Relaxed structures from a DFT study of interstitial O near the interface of amorphous ZrO2 on amorphous Al2O3

They can include metastable forms and reference structures, such as a clean host or a free molecule. Learned potentials proposed many of the starting structures, and made any amorphous part.

A periodic cell (Al52O159Zr40, charge +2), relaxed in r2SCAN:
251
Lattice="11 0 0 0 11 0 0 0 23.5601" pbc="T T T"
O 0.679 4.514 0.118
Zr 10.998 6.55 0.196
Zr 1.091 9.468 0.321
Zr 4.585 2.238 0.417
O 2.299 0.135 0.525
O 9.571 3.098 0.529
O 3.804 5.367 0.515
O 6.95 7.198 0.536
Zr 8.086 1.787 0.807
O 9.903 8.204 1.019
Zr 7.926 8.883 1.039
Zr 4.424 9.987 1.066
O 1.389 7.629 1.442
O 8.536 10.911 1.394
O 4.306 7.738 1.455
O 0.825 1.914 1.635
O 7.434 4.95 1.567
O 6.233 9.798 1.799
Zr 5.392 5.737 1.879
O 4.281 1.022 1.978
O 4.989 3.611 2.025
Zr 10.997 3.768 2.131
O 10.187 5.774 2.097
O 0.61 9.948 2.286
O 6.942 1.57 2.578
Zr 2.038 0.575 2.735
O 3.223 9.799 2.745
Zr 10.665 8.149 2.945
O 1.667 4.288 2.978
O 8.46 8.948 3.099
Zr 8.356 5.337 3.341
Zr 2.993 7.859 3.31
O 3.963 6.079 3.38
O 6.668 6.674 3.369
Zr 7.469 10.764 3.452
Zr 5.204 2.277 3.569
O 9.538 3.585 3.582
O 1.224 7.133 3.959
O 3.353 1.454 4.138
O 9.102 0.759 4.209
O 7.01 3.901 4.181
O 9.415 6.979 4.316
O 0.99 0.753 4.454
Zr 2.744 4.824 4.53
O 6.056 9.562 4.46
O 4.472 3.778 4.698
Zr 7.488 7.926 4.843
O 10.885 9.01 4.857
Zr 8.415 2.522 5.03
O 6.536 1.434 5.181
O 3.515 8.229 5.314
Zr 10.454 10.818 5.489
O 1.823 3.274 5.572
O 8.49 9.691 5.629
O 7.574 5.979 5.673
Zr 5.923 4.69 5.904
Zr 10.973 7.093 5.864
Zr 2.405 1.341 5.966
O 1.61 5.779 5.986
O 10.157 5.146 6.209
Zr 4.882 9.489 6.161
O 10.137 2.075 6.3
O 4.208 5.795 6.311
O 4.222 0.438 6.426
O 7.678 3.469 6.706
O 6.569 8.316 6.666
O 1.383 10.764 6.707
Zr 0.659 4.026 7.034
O 1.206 8.11 7.108
O 4.937 3.272 7.185
Zr 2.976 7 7.272
Zr 5.935 1.501 7.433
Zr 8.515 5.301 7.522
O 9.402 7.324 7.629
Zr 7.942 9.658 7.569
O 10.048 10.441 7.552
O 7.937 0.807 7.67
O 1.56 2.27 7.909
O 6.449 5.406 7.924
O 5.962 10.387 7.921
O 3.841 8.74 7.955
Zr 9.705 1.592 8.274
O 1.426 5.502 8.348
O 10.012 3.759 8.442
Zr 0.881 9.839 8.391
Zr 5.15 4.312 8.953
O 4.347 1.186 9.074
O 6.404 2.63 9.196
O 3.961 6.21 9.343
O 0.721 7.938 9.43
O 8.628 9.283 9.503
Zr 4.446 10.127 9.46
O 2.4 10.649 9.474
O 0.094 0.644 9.566
O 3.242 3.687 9.557
O 8.629 5.639 9.575
Zr 2.295 1.769 9.776
Zr 9.607 7.388 9.872
O 9.062 2.107 10.143
Zr 2.051 5.224 10.127
O 5.903 8.509 10.113
O 0.947 3.605 10.621
Zr 9.576 4.033 10.619
O 0.32 8.771 10.584
O 5.912 10.934 10.792
Zr 5.618 1.918 10.94
O 5.458 4.147 11.037
Zr 4.648 7.3 10.975
O 10.712 5.96 11.12
O 3.613 9.1 11.211
Zr 7.454 9.632 11.171
O 2.439 6.94 11.317
Zr 10.293 0.857 11.491
O 3.707 1.757 11.468
O 8.55 7.809 11.566
O 1.348 1.401 11.817
O 8.344 0.316 11.946
O 8.19 4.413 12.069
O 6.202 6.56 12.166
Zr 1.72 8.948 12.218
O 10.24 2.77 12.259
Al 6.487 4.791 12.254
O 3.155 6.036 12.251
Al 0.954 3.191 12.393
O 0.046 10.097 12.48
O 6.5 2.136 12.814
Al 2.815 1.296 12.944
Al 10.773 6.196 12.908
Al 7.62 7.324 13.072
O 7.087 9.085 13.111
O 0.745 4.763 13.283
O 1.034 7.409 13.37
Al 8.145 1.393 13.461
O 2.256 2.901 13.615
O 2.175 10.534 13.56
O 9.101 6.234 13.654
O 4.299 0.679 13.807
O 9.852 0.823 13.874
O 6.566 4.609 14.022
Al 2.683 6.6 14.003
O 3.459 8.252 14.032
Al 8.349 4.574 14.178
Al 0.297 10.771 14.203
Al 5.675 1.609 14.316
O 8.635 2.859 14.443
O 4.35 5.895 14.549
Al 3.7 10.094 14.52
O 7.054 0.515 14.651
Al 6.914 9.747 14.743
O 6.807 7.266 14.829
Al 1.513 4.057 14.916
Al 10.19 2.167 15.145
Al 4.958 7.575 15.085
O 0.846 1.236 15.184
O 5.252 9.44 15.226
Al 5.348 4.632 15.294
O 1.955 5.776 15.387
O 10.796 9.678 15.469
O 5.21 2.812 15.55
O 10.814 3.844 15.553
O 8.2 9.193 15.811
O 8.379 5.211 15.966
O 3.157 10.863 16.027
Al 8.164 7.326 16.066
O 2.397 3.198 16.24
Al 2.187 1.366 16.299
O 9.935 7.09 16.366
O 9.584 1.233 16.514
Al 10.182 5.201 16.644
Al 9.262 10.431 16.587
O 4.336 7.364 16.733
Al 10.997 8.461 16.731
O 5.773 4.894 17.047
Al 2.167 6.25 17.098
Al 5.461 2.443 17.351
O 1.584 7.942 17.381
Al 4.221 10.435 17.409
O 7.199 2.878 17.541
Al 7.575 4.689 17.509
O 5.298 0.769 17.644
O 0.615 5.556 17.615
O 7.308 7.156 17.636
O 7.951 0 17.793
Al 8.455 1.678 17.759
Al 5.563 7.633 17.942
O 10.265 9.684 17.861
O 2.442 1.542 18.008
Al 2.488 3.395 18.035
O 9.485 4.381 18.117
O 3.116 5.217 18.166
O 5.432 9.354 18.176
O 2.836 10.105 18.485
O 4.335 3.188 18.59
Al 4.842 4.997 18.653
Al 2.031 8.664 18.941
Al 6.778 10.293 18.857
O 1.073 3.57 19.142
O 9.079 2.048 19.332
Al 0.046 5.075 19.272
O 7.521 5.135 19.257
O 5.269 6.616 19.328
Al 7.943 6.982 19.431
Al 10.597 10.387 19.455
Al 2.553 0.537 19.551
O 7.568 8.869 19.628
O 9.676 6.848 19.662
O 0.739 0.663 19.781
Al 8.717 3.833 19.77
O 0.588 8.997 19.892
O 2.972 7.921 20.199
O 6.62 0.428 20.284
O 1.03 6.237 20.265
Al 0.856 2.352 20.405
O 2.624 2.046 20.523
O 5.245 4.452 20.451
Al 3.878 3.237 20.621
Al 10.914 7.56 20.649
O 9.345 10.766 20.596
Al 8.187 1.27 20.715
O 10.166 4.213 20.741
O 3.651 10.664 20.807
O 7.729 3.023 21.021
Al 2.618 6.319 21.046
Al 5.705 6.088 21.136
O 7.229 6.997 21.158
Al 7.181 8.739 21.344
O 2.894 4.551 21.38
Al 3.903 8.902 21.381
Al 5.209 0.295 21.459
O 4.972 2.234 21.618
O 5.592 9.381 21.663
Al 6.303 3.461 21.845
O 4.321 6.956 21.911
O 0.352 2.415 22.118
O 0.04 8.083 22.344
Al 9.438 10.625 22.352
O 8.394 1.026 22.492
O 6.361 5.076 22.548
Al 10.273 3.861 22.561
O 8.297 9.292 22.59
O 1.972 6.404 22.766
O 9.364 5.514 22.932
O 0.004 10.953 23.049
O 3.103 8.892 23.067
O 5.081 0.339 23.241
Al 2.453 4.55 23.151
O 2.705 2.775 23.447
Al 1.219 1.521 23.462
O 6.525 2.712 23.505
Al 7.699 5.709 23.497
Al 3.462 7.095 23.551

A periodic cell (Al52O159Zr40), relaxed in r2SCAN:
251
Lattice="11 0 0 0 11 0 0 0 23.5601" pbc="T T T"
O 0.686 4.499 0.123
Al 3.266 7.125 0.087
Zr 0.004 6.548 0.154
Zr 4.606 2.229 0.411
Zr 1.096 9.456 0.359
O 9.586 3.087 0.507
O 3.711 5.397 0.547
O 7.047 7.236 0.508
O 2.299 0.139 0.56
Zr 8.112 1.77 0.819
O 10.059 8.274 1.026
Zr 8.004 8.903 1.06
Zr 4.461 9.97 1.055
O 1.631 7.547 1.279
O 4.355 7.758 1.425
O 8.589 10.913 1.396
O 0.828 1.927 1.649
O 7.42 4.967 1.583
O 6.29 9.809 1.77
Zr 5.344 5.77 1.86
O 4.326 1.039 1.981
O 4.984 3.637 1.991
Zr 10.984 3.793 2.138
O 10.209 5.845 2.093
O 0.723 9.824 2.356
O 6.951 1.58 2.577
O 3.302 9.841 2.729
Zr 2.058 0.579 2.751
O 1.613 4.299 3.038
Zr 10.63 8.061 3.021
O 8.48 8.919 3.107
Zr 2.978 7.897 3.279
Zr 8.276 5.324 3.391
O 3.933 6.103 3.362
O 6.632 6.693 3.359
Zr 7.425 10.757 3.477
Zr 5.186 2.34 3.567
O 9.484 3.586 3.554
O 1.232 7.078 3.918
O 3.292 1.562 4.101
O 9.097 0.732 4.155
O 6.93 3.883 4.187
O 9.383 6.937 4.358
O 6.031 9.532 4.444
O 0.977 0.731 4.463
Zr 2.669 4.928 4.578
O 4.402 3.847 4.689
Zr 7.455 7.922 4.864
O 10.843 8.974 4.903
Zr 8.363 2.481 5
O 6.514 1.387 5.123
O 3.46 8.315 5.205
Zr 10.4 10.827 5.509
O 1.795 3.365 5.638
O 7.528 5.931 5.641
O 8.424 9.718 5.611
Zr 2.351 1.401 5.962
Zr 5.83 4.713 5.951
Zr 10.905 7.123 5.99
O 1.598 5.864 6.103
Zr 4.795 9.464 6.145
O 4.166 0.432 6.294
O 10.02 1.941 6.273
O 10.207 5.12 6.259
O 4.166 5.875 6.382
O 7.687 3.431 6.69
O 6.51 8.297 6.653
O 1.313 10.851 6.769
O 4.864 3.265 7.193
Zr 0.764 4.141 7.224
O 1.203 8.153 7.162
Zr 5.788 1.443 7.449
Zr 8.5 5.238 7.489
Zr 2.896 6.943 7.518
O 9.304 7.267 7.529
Zr 7.828 9.689 7.567
O 9.944 10.438 7.574
O 7.807 0.804 7.687
O 1.588 2.324 7.919
O 6.424 5.33 7.92
O 5.843 10.363 7.903
O 3.776 8.758 7.968
Zr 9.58 1.617 8.259
O 10.028 3.75 8.434
Zr 0.79 9.888 8.428
O 1.571 5.549 8.511
O 4.055 1.044 8.903
Zr 5.11 4.283 9.02
O 6.223 2.49 9.205
O 0.198 8.076 9.251
O 4.079 6.131 9.442
O 0.033 0.736 9.519
O 8.407 9.243 9.482
Zr 4.345 10.065 9.537
O 8.541 5.558 9.557
O 3.232 3.681 9.739
Zr 2.298 1.795 9.779
O 2.242 10.448 9.801
Zr 9.37 7.374 9.908
O 8.958 2.171 10.133
O 5.803 8.511 10.166
Zr 2.158 5.393 10.465
O 2.318 7.492 10.514
O 10.981 8.881 10.469
Zr 9.614 4.058 10.635
O 5.904 10.997 10.64
O 0.854 3.77 10.653
Zr 5.667 1.93 11.082
O 5.609 4.09 11.059
O 10.597 6.075 11.126
Zr 4.486 7.325 11.127
Zr 7.314 9.633 11.2
Zr 10.238 0.854 11.471
O 3.753 1.651 11.463
O 3.779 9.234 11.513
O 8.431 7.863 11.632
O 1.338 1.467 11.753
Zr 1.693 9.001 11.803
O 8.275 0.335 11.954
O 8.252 4.477 12.152
O 3.267 5.873 12.225
O 6.168 6.585 12.238
O 10.207 2.736 12.262
Al 6.528 4.855 12.289
Al 0.913 3.211 12.372
O 0.007 10.156 12.386
Al 2.786 1.268 12.923
O 6.51 2.128 12.923
Al 10.776 6.297 12.895
Al 7.548 7.376 13.146
O 1.147 7.459 13.118
O 0.672 4.794 13.248
O 6.951 9.132 13.179
Al 8.145 1.364 13.52
O 2.155 10.513 13.456
O 2.234 2.918 13.566
O 9.106 6.338 13.712
O 4.282 0.675 13.837
Al 2.78 6.563 13.829
O 9.835 0.779 13.895
O 6.624 4.638 14.052
Al 8.411 4.583 14.146
O 3.574 8.204 14.113
Al 0.332 10.728 14.126
Al 5.658 1.571 14.399
O 8.662 2.855 14.465
Al 3.635 10.046 14.453
O 7.053 0.498 14.728
O 4.398 5.888 14.677
Al 6.868 9.73 14.845
Al 1.529 4.084 14.867
O 6.781 7.33 14.918
O 0.862 1.222 15.125
Al 10.223 2.147 15.127
Al 4.924 7.557 15.188
Al 5.412 4.637 15.318
O 1.973 5.816 15.277
O 5.199 9.509 15.443
O 10.822 9.66 15.429
O 10.84 3.838 15.527
O 5.232 2.841 15.565
O 8.231 9.189 15.831
O 8.424 5.22 15.977
O 3.076 10.802 15.969
Al 8.204 7.317 16.092
O 2.406 3.193 16.191
Al 2.205 1.341 16.251
O 9.978 7.088 16.395
O 9.629 1.229 16.523
Al 10.235 5.196 16.624
Al 9.32 10.426 16.558
Al 0.053 8.46 16.703
O 4.319 7.384 16.852
Al 2.253 6.249 17.011
O 5.844 4.899 17.073
Al 4.344 10.315 17.2
Al 5.491 2.425 17.336
O 1.625 7.922 17.346
O 5.283 0.753 17.45
O 7.235 2.856 17.543
Al 7.634 4.663 17.51
O 0.705 5.51 17.557
O 7.351 7.163 17.677
Al 8.491 1.657 17.763
O 10.329 9.688 17.835
O 8.01 10.976 17.818
O 2.467 1.543 17.959
Al 2.519 3.388 17.983
Al 5.609 7.631 18.006
O 9.56 4.372 18.115
O 3.18 5.184 18.099
O 5.539 9.356 18.209
O 2.969 10.072 18.404
O 4.387 3.165 18.597
Al 4.892 4.983 18.649
Al 2.129 8.655 18.883
Al 6.896 10.224 18.913
O 1.136 3.543 19.143
Al 0.12 5.048 19.229
O 9.107 2.055 19.335
O 7.587 5.112 19.253
O 5.304 6.591 19.369
Al 10.671 10.37 19.435
Al 2.657 0.499 19.464
Al 7.993 6.944 19.459
O 0.829 0.627 19.749
O 9.726 6.838 19.656
O 7.656 8.825 19.707
Al 8.783 3.834 19.78
O 0.673 8.982 19.845
O 1.108 6.231 20.176
O 3.037 7.908 20.165
O 6.673 0.416 20.278
Al 0.959 2.302 20.391
O 2.713 1.994 20.488
O 5.316 4.431 20.458
Al 3.946 3.206 20.584
Al 10.994 7.546 20.599
O 9.419 10.777 20.578
Al 8.232 1.274 20.723
O 10.223 4.239 20.739
O 3.715 10.624 20.771
Al 2.675 6.302 21.009
O 7.803 3.039 21.061
Al 5.69 6.075 21.188
O 7.251 6.934 21.188
O 2.953 4.519 21.346
Al 5.247 0.27 21.446
Al 7.222 8.672 21.411
Al 3.939 8.866 21.39
O 5.034 2.212 21.597
O 5.638 9.349 21.689
Al 6.345 3.453 21.854
O 4.298 6.945 21.946
O 0.399 2.4 22.092
O 0.041 8.067 22.299
Al 9.485 10.615 22.332
O 8.421 0.999 22.49
Al 10.3 3.844 22.544
O 6.331 5.059 22.611
O 8.367 9.276 22.597
O 1.924 6.348 22.662
O 9.372 5.496 22.935
O 3.086 8.913 23.045
Al 2.454 4.536 23.113
O 0.03 10.953 23.061
O 5.08 0.329 23.224
O 2.723 2.764 23.431
Al 1.233 1.518 23.477
O 6.553 2.686 23.506
Al 7.709 5.701 23.513

A periodic cell (Al52O159Zr40, charge -1, net moment 1 μB), relaxed in r2SCAN:
251
Lattice="11 0 0 0 11 0 0 0 23.5601" pbc="T T T"
Al 3.29 7.141 0.122
O 0.719 4.498 0.167
Zr 0.045 6.55 0.199
Zr 4.643 2.222 0.404
Zr 1.121 9.461 0.399
O 9.602 3.09 0.52
O 7.122 7.251 0.524
O 2.344 0.131 0.619
O 3.747 5.408 0.568
Zr 8.134 1.769 0.812
O 8.855 10.88 0.968
O 10.129 8.265 1.095
Zr 8.07 8.925 1.068
Zr 4.514 9.979 1.098
O 1.709 7.547 1.286
O 4.418 7.779 1.446
O 7.436 4.971 1.604
O 0.857 1.92 1.665
O 6.395 9.898 1.788
Zr 5.351 5.77 1.904
O 4.383 1.044 1.999
O 5.014 3.632 1.982
O 10.219 5.833 2.149
Zr 0.017 3.778 2.168
O 0.789 9.795 2.428
O 7.026 1.512 2.563
Zr 2.094 0.581 2.792
O 3.376 9.859 2.788
O 1.619 4.289 3.102
Zr 10.66 8.028 3.113
O 8.503 8.971 3.125
Zr 3.008 7.917 3.337
Zr 8.303 5.309 3.41
O 3.937 6.125 3.385
O 6.652 6.672 3.395
Zr 5.207 2.356 3.559
O 9.499 3.566 3.571
Zr 7.354 10.717 3.638
O 1.291 7.036 3.912
O 9.118 0.692 4.103
O 3.31 1.595 4.118
O 6.931 3.845 4.18
O 9.375 6.939 4.413
O 0.999 0.762 4.494
O 5.97 9.44 4.473
O 4.39 3.877 4.644
Zr 2.632 4.974 4.658
Zr 7.439 7.882 4.915
Zr 8.38 2.432 4.979
O 10.861 8.922 5.007
O 6.552 1.295 5.071
O 3.396 8.303 5.326
Zr 10.418 10.83 5.506
O 8.364 9.755 5.602
O 1.792 3.441 5.739
O 7.529 5.893 5.685
Zr 5.826 4.661 5.947
Zr 2.372 1.474 6.007
O 1.571 5.947 6.232
Zr 10.806 7.117 6.19
Zr 4.783 9.484 6.228
O 4.176 0.442 6.296
O 9.944 1.841 6.268
O 10.17 5.134 6.316
O 4.228 5.93 6.312
O 7.634 3.375 6.676
O 6.516 8.267 6.693
O 1.333 10.922 6.809
O 4.763 3.219 7.127
Zr 0.793 4.232 7.435
O 1.135 8.146 7.386
Zr 5.771 1.434 7.54
Zr 8.454 5.133 7.536
Zr 2.982 6.986 7.477
O 9.244 7.389 7.588
Zr 7.845 9.652 7.6
O 9.968 10.386 7.554
O 7.801 0.776 7.799
O 6.366 5.232 7.947
O 5.86 10.334 7.92
O 1.568 2.33 7.995
O 3.79 8.801 8.013
Zr 9.592 1.548 8.29
O 9.936 3.638 8.395
O 2.61 4.933 8.36
Zr 0.833 9.849 8.428
O 0.348 5.862 8.793
O 4.079 0.972 8.886
Zr 4.813 4.34 8.93
O 6.12 2.588 9.176
O 4.103 6.327 9.499
O 8.477 9.251 9.494
O 0.016 0.671 9.569
O 8.561 5.559 9.567
Zr 4.4 10.073 9.691
Zr 2.259 1.644 9.816
O 2.227 10.436 9.833
Zr 9.536 7.355 9.858
O 1.944 7.667 10.04
O 0.08 8.724 10.107
O 9.016 2.172 10.184
O 3.539 3.204 10.169
Zr 1.856 5.591 10.193
O 5.857 8.579 10.267
O 6.001 0.11 10.604
O 0.928 3.776 10.578
Zr 9.657 4.086 10.601
Zr 5.333 2.069 10.962
O 5.598 4.277 10.99
O 10.647 6.059 11.212
Zr 4.687 7.188 11.206
Zr 7.387 9.698 11.179
O 3.655 8.964 11.433
O 3.691 1.002 11.454
Zr 10.216 0.958 11.511
O 8.551 7.865 11.586
Zr 1.55 9.022 11.672
O 1.32 1.502 11.78
O 8.283 0.383 11.974
O 3.061 6.155 12.044
O 8.321 4.469 12.162
O 10.298 2.86 12.283
Al 1.024 3.288 12.325
Al 6.607 4.799 12.259
O 6.316 6.562 12.266
O 10.958 10.163 12.322
O 6.351 2.17 12.821
Al 2.729 1.18 12.942
Al 10.797 6.304 12.949
Al 7.666 7.401 13.118
O 1.079 7.552 13.098
O 7.034 9.133 13.159
O 0.797 4.852 13.261
O 2.102 10.445 13.434
Al 8.068 1.399 13.479
O 2.33 2.934 13.518
O 9.143 6.346 13.741
Al 2.7 6.632 13.768
O 9.827 0.81 13.85
O 4.173 0.691 13.963
O 6.652 4.636 14.037
Al 8.431 4.588 14.148
O 3.546 8.207 14.14
Al 0.302 10.71 14.09
Al 5.586 1.606 14.338
O 8.631 2.85 14.438
O 4.398 5.886 14.548
Al 3.572 10.017 14.481
O 6.987 0.528 14.66
Al 1.569 4.102 14.847
Al 6.856 9.751 14.816
O 6.794 7.34 14.905
O 0.88 1.229 15.057
Al 10.224 2.161 15.066
Al 4.922 7.547 15.147
Al 5.409 4.655 15.267
O 1.993 5.856 15.274
O 5.189 9.506 15.417
O 10.804 9.684 15.442
O 5.221 2.868 15.538
O 10.842 3.861 15.475
O 8.219 9.228 15.823
O 8.444 5.221 15.971
O 2.992 10.722 16.009
Al 8.201 7.353 16.083
Al 2.193 1.321 16.235
O 2.394 3.184 16.178
O 9.973 7.118 16.41
O 9.638 1.25 16.482
Al 10.246 5.205 16.617
Al 9.327 10.448 16.563
Al 0.049 8.491 16.736
O 4.317 7.35 16.813
O 5.839 4.922 17.035
Al 2.27 6.277 17.007
Al 4.319 10.31 17.2
Al 5.488 2.426 17.297
O 5.251 0.757 17.402
O 1.621 7.942 17.374
O 7.234 2.865 17.515
Al 7.623 4.671 17.481
O 0.714 5.526 17.548
Al 8.509 1.684 17.732
O 7.349 7.18 17.66
O 8.002 0.009 17.79
O 2.456 1.537 17.947
O 10.329 9.731 17.867
Al 2.521 3.383 17.972
Al 5.601 7.625 17.974
O 9.584 4.369 18.105
O 3.179 5.181 18.082
O 5.539 9.352 18.18
O 2.978 10.07 18.444
O 4.399 3.167 18.573
Al 4.892 4.984 18.627
Al 2.11 8.669 18.922
Al 6.897 10.23 18.881
O 1.145 3.553 19.141
Al 0.132 5.062 19.226
O 7.599 5.128 19.215
O 9.139 2.05 19.303
O 5.288 6.596 19.342
Al 8.011 6.958 19.43
Al 2.654 0.508 19.474
Al 10.645 10.386 19.514
O 9.744 6.828 19.658
O 7.696 8.851 19.665
O 0.833 0.637 19.769
Al 8.795 3.839 19.751
O 0.652 8.983 19.879
O 6.669 0.422 20.238
O 1.119 6.231 20.196
O 3.03 7.922 20.196
Al 0.962 2.317 20.4
O 5.316 4.444 20.445
O 2.724 2.014 20.474
Al 3.96 3.217 20.589
Al 10.994 7.538 20.635
Al 8.247 1.268 20.685
O 10.226 4.228 20.743
O 9.431 10.807 20.691
O 3.716 10.642 20.797
O 7.768 3.045 20.969
Al 2.689 6.308 21.034
O 7.255 6.959 21.134
Al 5.708 6.089 21.169
Al 5.27 0.269 21.439
O 2.97 4.521 21.367
Al 7.259 8.695 21.373
Al 3.955 8.878 21.407
O 5.046 2.221 21.608
O 5.664 9.359 21.649
Al 6.367 3.464 21.844
O 4.321 6.951 21.95
O 0.439 2.427 22.113
O 0.069 8.033 22.34
O 8.357 1.106 22.444
Al 9.419 10.705 22.55
Al 10.33 3.853 22.561
O 6.387 5.08 22.582
O 8.388 9.244 22.574
O 1.955 6.34 22.688
O 9.41 5.498 22.963
O 0.119 10.963 23.029
Al 2.484 4.538 23.137
O 3.124 8.925 23.072
O 5.112 0.318 23.229
O 2.757 2.761 23.45
Al 1.261 1.5 23.489
O 6.576 2.723 23.509
Al 7.74 5.702 23.536
